Computed values

| compound | symmetry | system | method | net spin moment of the cell [μB] | largest spin moment on one atom [μB] |
|---|---|---|---|---|---|
| Cs$_2$Tl$_3$Br$_5$ | C2/m | S$_\text{Br}$ (next to 2 Tl), 1 in every 15 substituted | r2SCAN+D3(BJ) | 1 | 0.439 |